DFT results

LiCo(PO4)(OH) (P-1) / r²SCAN+U / ΔEf -1.96 eV/atom
tetragonal NpCo2Ge2 (I4/mmm) / r2SCAN meta-GGA / ΔEf -0.45 eV/atom
tetragonal SrCu9Zn2 (I41/amd) / r2SCAN meta-GGA / ΔEf -0.06 eV/atom
rhombohedral ZnIn4P4S (R3m) / r2SCAN meta-GGA / ΔEf -0.46 eV/atom
Zr7N8 (P-1) / r2SCAN meta-GGA / ΔEf -1.89 eV/atom
tetragonal Ca2AgGaTe4 (I-42m) / r²SCAN+rVV10 / ΔEf -0.89 eV/atom
calciotantite (CaTa4O11) / r2SCAN meta-GGA / ΔEf -3.22 eV/atom
orthorhombic YInTe3 (Ama2) / r²SCAN+rVV10 / ΔEf -1.01 eV/atom
monoclinic ordered BeSnSb0.5P1.5 (C2) / r²SCAN+rVV10 / ΔEf -0.19 eV/atom
InGeCl3 (R3c) / r2SCAN meta-GGA / ΔEf -0.93 eV/atom
orthorhombic Y2CuO4 (Cmce) / r²SCAN+U / ΔEf -3.04 eV/atom
tetragonal K5AgO2S (P4/mmm) / optB86b-vdW / ΔEf -1.12 eV/atom
tetragonal Ba2MnZn2Sb2O2 (I4/mmm) / r2SCAN meta-GGA / ΔEf -1.44 eV/atom
monoclinic Hf3CS3 (P21/m) / r²SCAN+rVV10 / ΔEf -1.64 eV/atom
monoclinic SrAg2In3 (C2/m) / r2SCAN meta-GGA / ΔEf -0.32 eV/atom
tetragonal Al2TeSe4 (I4/m) / HSE06 hybrid DFT / ΔEf -0.71 eV/atom